rev-vdW-DF2 run on the reaction PhEt* + O* → cyclo[C(CHCH3)CHCHCHCHCH]* + OH* on Ru(0001), PhEt: ethylbenzene (remark: not checked against measurements) finished: ΔE_r (each adsorbed species calculated separately) = 0.12 eV
r2SCAN+rVV10 run on α-cristobalite SiO2(101) with 4.9 single silanols per nm², band of the antisymmetric C-H stretch of CH2 bonded to two C (mixed with the antisymmetric C-H stretch of CH3 bonded to C; one mode per cell) at the reacting site after the step O-H* + Si(nPr)(OMe)3 → O-Si(nPr)(OMe)2* + MeOH, 1.6 nm² cell (remark: the product may have lower forms) finished: average length of the stretching bonds = 1.095 Å, Cartesian interatomic force constant along the bond = 29.2 eV/Å², share of the assigned vibration in the band = 58 %
r2SCAN on PBEsol geometries run on TaC (Fm-3m), randomly placed Al atoms on Ta sites, 12.0 per 100 lattice sites, or 24% of the Ta sites finished: DOS at E_F = 0.23 states/(eV atom)
scalar-relativistic MP2 run on Li + Ba system (two neutral atoms in free space), classical trajectories on the repulsive branch of the lowest potential curve found, at the stated c.m. energy (remark: not checked against measurements) finished: transport cross-section σ_tr at E = 100 eV = 2.55 Å²